Calculated properties

According to r²SCAN, SnZnCu2SeS3 [P1] has an elastic shear modulus of 31 GPa and an E of 81 GPa. At the r²SCAN level, the scandium hafnium tantalum carbide Sc4Hf8Ta4C15 [P2/c] shows an elastic shear modulus of 173 GPa and an E of 412 GPa. At the r²SCAN+rVV10 level, the barium platinum iodide BaPtI [Pnma] shows an elastic shear modulus of 15 GPa and an E of 39 GPa. At the r²SCAN level, the yttrium niobium oxide YNb2O6 [Pmc21] shows an elastic shear modulus of 62 GPa and an E of 163 GPa. According to r²SCAN, the barium yttrium scandium telluride BaYScTe4 [Pnma] has an elastic shear modulus of 23 GPa and an E of 60 GPa. According to GGA-PBEsol, the tantalum tungsten nitride Ta3W8N18 [Amm2] has an elastic shear modulus of 185 GPa and an E of 454 GPa. According to r²SCAN+rVV10, CaCu2S2 [P-3m1] has an elastic shear modulus of 38 GPa and an E of 101 GPa. At the r²SCAN level, the Er-Tl-Ga compound Er5TlGa2 [I4/mcm] shows an elastic shear modulus of 43 GPa and an E of 105 GPa. At the r²SCAN+U level, the lithium magnesium nickel oxide LiMg2NiO4 [C2/m] shows an elastic shear modulus of 111 GPa and an E of 269 GPa. At the r²SCAN level, YPdAu [I4mm] shows an elastic shear modulus of 36 GPa and an E of 97 GPa. According to r²SCAN, the lithium zirconium nitride Li4Zr9N12 [C2/m] has an elastic shear modulus of 100 GPa and an E of 252 GPa. According to r²SCAN+rVV10, the tungsten rhenium sulfide W18ReS35 [P3m1] has an elastic shear modulus of 41 GPa and an E of 100 GPa. At the r²SCAN level, the magnesium rhodium germanide Mg4Rh7Ge6 [Im-3m] shows an elastic shear modulus of 59 GPa and an E of 157 GPa. According to GGA-PBEsol, WC-type RuB has an elastic shear modulus of 195 GPa and an E of 489 GPa. At the r²SCAN+U level, MnIn2O4 [Fd-3m] shows an elastic shear modulus of 55 GPa and an E of 147 GPa. According to r²SCAN, the hafnium vanadium phosphide HfVP [Pnma] has an elastic shear modulus of 122 GPa and an E of 303 GPa. At the r²SCAN level, ZnCuLiSiS4 [Pc] shows an elastic shear modulus of 30 GPa and an E of 78 GPa. At the r²SCAN+rVV10 level, the Th-Zr-Bi compound ThZrBi [P4/nmm] shows an elastic shear modulus of 34 GPa and an E of 90 GPa. At the r²SCAN level, the hafnium tin nitride Hf2SnN4 [Imma] shows an elastic shear modulus of 91 GPa and an E of 239 GPa. At the r²SCAN+U level, the nickel iron oxide Ni12FeO13 [R-3] shows an elastic shear modulus of 101 GPa and an E of 261 GPa. At the r²SCAN level, the hafnium vanadium silicide Hf2VSi2 [P4/mbm] shows an elastic shear modulus of 111 GPa and an E of 270 GPa. According to r²SCAN+rVV10, the Li-Ir-Pd-In compound Li5IrPd4In6 [F-43m] has an elastic shear modulus of 32 GPa and an E of 87 GPa. According to r²SCAN, ThNbC2 [Pnma] has an elastic shear modulus of 110 GPa and an E of 280 GPa. According to r²SCAN+U, MoK2Si3O9 [P-1] has an elastic shear modulus of 40 GPa and an E of 103 GPa.